Simulation summary

| Formula | Space group | System | Method | Remark | Result |
|---|---|---|---|---|---|
| fluorite CaF2 | - | substitutional barium on the calcium site | HSE | a charge may not be stable; the host's gap may be too narrow | acceptor ionization energy (0/−1) 9.41 eV; (0/−1) level's depth below the conduction band minimum 0.03 eV |
| monoclinic HfO2 | P21/c | defect pair of substitutional tungsten on the hafnium site and a hydrogen interstitial, M_tot = 2 μ_B at q = -1, M_tot = 1 μ_B at q = -2, metastable state at q = -2 | HISS | this method missed its lab check | (−1/−2) level relative to the valence band maximum 6.41 eV; (−1/−2) level's depth below the conduction band minimum 0.17 eV |